Compound  Space group  System  Theory  Remark  Result
Ta2RuCo5  Cmmm  Ni substituting for Ru, 1 in 4  r2SCAN+rVV10  -  density of states within about 0.4 eV of the Fermi level 0.873 states/eV per atom
MgTaOs2  P4/mmm  -  LDA (VWN)  -  density of states within about 0.4 eV of the Fermi level 0.630 states/eV per atom
Mg$_2$Ni$_3$B  No. 166  neutral B-on-Ni antisite (BNi), 24-atom cell  HISS  -  density of states within about 0.4 eV of the Fermi level 0.246 states/eV per atom
MgZr$_2$  No. 12  Hf replacing Zr (HfZr), 1 in 24  HISS  -  density of states within about 0.4 eV of the Fermi level 0.431 states/eV per atom
Sr$_2$CaAu  No. 63  -  LAK  -  density of states within about 0.4 eV of the Fermi level 0.881 states/eV per atom
Hf$_2$ZrNi$_2$Si$_3$  No. 12  Pd replacing Ni (PdNi) (site 1 of 2), 1 in 12  HSE  -  density of states within about 0.4 eV of the Fermi level 0.351 states/eV per atom
Rh$_9$Co$_2$Zn  No. 123  neutral O interstitial defect ($\mathrm{O_{i}}$), 48-atom cell  r²SCAN  -  density of states within about 0.4 eV of the Fermi level 0.993 states/eV per atom; spin polarisation near the Fermi level -24.33 %; largest spin moment on one atom 2.275 μB
PuIr$_2$  No. 227  -  BEEF-vdW  -  density of states within about 0.4 eV of the Fermi level 2.091 states/eV per atom; spin polarisation near the Fermi level 76.18 %; largest spin moment on one atom 5.124 μB
ScZrF$_6$  No. 225  Lu replacing Zr (LuZr), 1 in 4  WC  -  density of states within about 0.4 eV of the Fermi level 0.519 states/eV per atom
In$_3$N$_2$P  No. 36  -  HSE  -  density of states within about 0.4 eV of the Fermi level 0.039 states/eV per atom
Mo3ReS4Se4  Imm2  neutral rhenium self-interstitial, 24-site supercell  HSE  doubtful: the cells may differ in a second way, such as a distortion that only some of them made, so their differences needn't come from the stated change  density of states within about 0.4 eV of the Fermi level 0.103 states/eV per atom
SrRhCoO$_6$  No. 149  neutral Rh self-interstitial ($\mathrm{Rh_{i}}$), 27-atom cell  TM  doubtful: the average over energy may be far from the value at the Fermi level itself, and can even change the other way  density of states within about 0.4 eV of the Fermi level 0.528 states/eV per atom; spin polarisation near the Fermi level -24.23 %